First-principles data

crystal & system & functional & remark & result \\
\hline
gaseous CF3OCF=CF2 & name: perfluoro(methyl vinyl ether) & ωB97X-D3(BJ) & - & minimum Hirshfeld charge on a single F atom -0.06 e; most positive fluorine Hirshfeld atomic charge -0.04 e; minimum Hirshfeld charge on a single C atom 0.07 e; most positive carbon Hirshfeld atomic charge 0.29 e; net atomic charge of oxygen in the Hirshfeld scheme -0.14 e \\
a-SiO$_2$ with a surface OH coverage of 4.1 per nm² & reaction [C2H3O2]* + Ru(dmpd)2 → dmpd* + [C2H3O2]Ru(dmpd) (Ru(dmpd)2 = bis(2,4-dimethylpentadienyl)ruthenium) at a full inhibitor layer of acetic acid (bound by AcOH + OH* → C2H3O2* + H2O; 3.4 per nm²), 1.45 nm² slab cell, gas phase at 10 Pa & transition-state theory on optB88-vdW//r2SCAN+rVV10 & not checked against measurements; a higher saddle may lie on the way; from a constrained structure, not a true saddle; one patch of a glass that a learned potential made; the by-product is still bonded; the slab has a lower form; with estimated vibrations & log10 of the site-normalized net reaction rate in s⁻¹ at 150 °C, with competing channels neglected -32.5; log10 of the site-normalized net reaction rate in s⁻¹ at 250 °C, with competing channels neglected -26.6; log10 of the site-normalized net reaction rate in s⁻¹ at 350 °C, with competing channels neglected -22.6 \\
first-order saddle point on the gas-phase ligand-exchange pathway from MoF$_5$ + BH$_3$ to MoHF$_4$ + BH$_2$F & doublet path, step 2 of 2 & ωB97X-D3(BJ) & - & imaginary frequency magnitude 82 cm⁻¹; Hirshfeld fragment charge (first reactant) -0.09 e; net spin population (α − β) on the first reactant moiety 1.00 \\
(011) head-to-tail 90° domain wall in ferroelectric orthorhombic Hf$_{0.75}$Zr$_{0.25}$O$_2$ (Pca21) & a twin that exchanges b and c, by the operation (a,c,-b), cations ordered with one Zr in each 12-atom cell & r2SCAN+rVV10 & not checked against measurements; the cell's two walls differ & domain wall formation energy per unit area 602.6 mJ/m²; barrier to translate the whole wall by one step with each O remaining in its original cation tetrahedron 136.9 mJ/m²; critical field for rigid domain-wall motion at 0 K with oxygen remaining in its cation tetrahedron 16 MV/cm \\